Calculated properties

r2SCAN+D4 gives NbSi2P4 (#160) a calculated density of 3.36 g cm⁻³ and a DOS at EF of 0.317 per eV per atom. r2SCAN meta-GGA gives YSc5N6 (C2/m) a calculated density of 4.61 g cm⁻³, a ΔE vs. competing phases of 39 meV/atom and a cohesive energy Ec of 6.52 eV/atom. r2SCAN+rVV10 predicts that Sn6Bi3Sb (#160) has a calculated density of 8.09 g cm⁻³, a ΔE vs. competing phases of 65 meV/atom, a cohesive energy Ec of 3.06 eV/atom and a DOS at EF of 0.49 per eV per atom. r2SCAN meta-GGA predicts that SiB4O8 (#9) has a calculated density of 2.82 g cm⁻³ and a cohesive energy Ec of 6.60 eV/atom.